Simulation summary

r2SCAN gives CuPdCo₂O₄ (copper palladium cobalt oxide) (space group P2/m, no. 10) an average distance from the Pd site to its 2 nearest neighbors of 1.973 Å.